DFT results

Formula  Symmetry  System  Functional  Calculated E<sub>g</sub> [eV]
BiSb<sub>3</sub>Se<sub>2</sub>Te<sub>4</sub>  Cm, No. 8  +1.6% biaxial (001) strain at constant perpendicular cell length  RPBE  0.25
GeTi<sub>3</sub>O<sub>8</sub>  C2/m, No. 12  -  HSE03  2.68
ordered In<sub>0.6</sub>Al<sub>0.4</sub>As<sub>0.8</sub>Sb<sub>0.2</sub>  Cm, No. 8  -  DFT-LDA  0.19
ordered Ga<sub>0.875</sub>Al<sub>0.125</sub>N  P3m1, No. 156  (0001) biaxial strain, ε = -1%  HSE06@PBE  3.44